{"compound": "CdMg2SO2", "space_group": "Cm", "method": "AM05", "remark": "doubtful: it includes the strain energy of another functional's geometry", "energy relative to the composition-weighted average of CdMg₂O₃ and CdMg₂S₃ in their P3m1 forms [meV/atom]": 54.65}
{"compound": "Cd2Mg4S5O", "space_group": "Cm", "method": "AM05", "remark": "doubtful: it includes the strain energy of another functional's geometry", "energy relative to the composition-weighted average of CdMg₂O₃ and CdMg₂S₃ in their P3m1 forms [meV/atom]": 35.16}